DFT results

compound; space group; system; functional; remark; result
LiBi(CO₃)₂; P2₁/m; -; r2SCAN; -; "mass per unit volume 4.96 g/cm^3; energy above the convex hull of competing phases 42 meV/atom; cohesive energy 5.18 eV/atom"
NbWS; P4/nmm; -; r2SCAN; -; "mass per unit volume 10.09 g/cm^3; energy above the convex hull of competing phases 212 meV/atom; cohesive energy 6.35 eV/atom; DOS at the Fermi level 0.66 per eV per atom"
NaAuF₄; P4/mbm; -; r2SCAN; -; energy above the convex hull of competing phases 18 meV/atom
As₃Se₄I; R3m; -; PBE+D3; -; total magnetic moment per atom 0.00 Bohr magnetons per atom
RbKAu2; Fm-3m; -; r2SCAN+rVV10; -; "mass per unit volume 6.96 g/cm^3; energy above the convex hull of competing phases 38 meV/atom; cohesive energy 2.58 eV/atom; DOS at the Fermi level 0.01 per eV per atom"
YbB₂S₄; I422; temperature: 300; Boltzmann equation in PET-OMat, on a structure that the potential relaxed and DFT didn't; -; "isotropic average of the lattice thermal conductivity κ_l at 300 K from MLP-based BTE calculations 6.18 W m-1 K-1; MLIP-BTE lattice thermal conductivity κ_L in the best-conducting direction at 300 K 11.61 W m-1 K-1; smallest principal value of the MLIP-based BTE lattice thermal conductivity tensor at 300 K 3.47 W m-1 K-1; κ_L,max/κ_L,min at 300 K (MLIP, BTE) 3.35; orientation-averaged phonon thermal conductivity at 300 K excluding phonon-isotope scattering (BTE with MLIP force constants) 6.33 W m-1 K-1; MLIP-BTE average phonon linewidth normalized by frequency at 300 K 1.9 %"
Hf₂CuAl₅; P4/mmm; -; r2SCAN; -; "phonon-limited resistivity at 300 K along the most conductive direction (r2SCAN) 7.99 uOhm cm; resistivity ratio of the least conductive to the most conductive direction at the r2SCAN level 1.24; electrical resistivity due to phonon scattering at 77 K, calculated with Ziman's formula and the r2SCAN functional 1.16 uOhm cm; temperature coefficient of the phonon-limited resistivity at 300 K in r2SCAN 0.384 % per K; τ_Drude (300 K, r2SCAN) 18.6 fs; r2SCAN plasma frequency 5.36 eV"
Zr₂N₂Po; P6₃/mmc; -; r2SCAN+rVV10, from the optical spectrum; -; free-carrier plasma frequency ω_p 3.02 eV
MgHg₂Cl₂; P3̄m1; -; r2SCAN+rVV10; -; total magnetic moment per atom 0.00 Bohr magnetons per atom
CuTeS; P213; -; r2SCAN; -; "hyperbolic bandwidth 0.00 eV; chroma √(a*² + b*²) 7; L* colour parameter 72; a* value -6; CIE 1976 colour parameter b* 4; solar absorptance of a flat surface 55 %"
HfOF2; P3121; -; r2SCAN; -; "mass per unit volume 5.79 g/cm^3; energy above the convex hull of competing phases 49 meV/atom; cohesive energy 6.66 eV/atom"
Ba₂Nb₅O₉; P4/mmm; -; r2SCAN; -; rms Fermi velocity 5.75 10⁵ m/s
CoSb₂O₆; P3̄1m; -; r2SCAN+U; -; total magnetic moment per atom 0.00 Bohr magnetons per atom
NaHoTi₂O₆; Pmn2₁; -; PBEsol; 4f moments left out; total magnetic moment per atom 0.00 Bohr magnetons per atom
NaAcO₂; R3̄m; -; r2SCAN; -; E_f -2.73 eV/atom
ThC₃; R3̄m; -; r2SCAN; -; "mass per unit volume 6.58 g/cm^3; cohesive energy 7.25 eV/atom"
Li₂Pt₃; R3̄m; -; r2SCAN; -; E_f -0.52 eV/atom
NaLi2FeF6; R3; -; r2SCAN+U; -; mean atomic volume 10.9 Å^3/atom
ScMgCu₄; F4̄3m; wavelength: 633, thickness: 10; PBE; -; "chroma √(a*² + b*²) 7; solar absorptance of a flat surface 32 %; luminous transmittance in daylight (10 nm film) 28 %; hyperbolic bandwidth 0.00 eV; variation of reflectance R with polarisation at 633 nm 0 points; volume-normalized absorption cross-section of a small spherical particle in water, averaged over λ = 400–700 nm 18.4 μm² per μm³"
ZrNiPb half-Heusler; -; -; r2SCAN; -; total magnetic moment per atom 0.00 Bohr magnetons per atom
Pb₂Bi₂Te₅; P3̄m1; -; r2SCAN+rVV10; -; total magnetic moment per atom 0.00 Bohr magnetons per atom
LiPt2Zn; P4/mmm; -; PBEsol; -; "mass per unit volume 14.66 g/cm^3; DOS at the Fermi level 0.28 per eV per atom"
LiZnI₅; P1; -; r2SCAN; -; "electronic dielectric constant 4.33; lowest optical phonon frequency at Γ 24 1/cm; highest phonon frequency at Γ with the non-analytical term correction 269 1/cm"
Sr2Ru2Ge; Immm; -; r2SCAN, from the optical spectrum; -; free-carrier plasma frequency ω_p 3.96 eV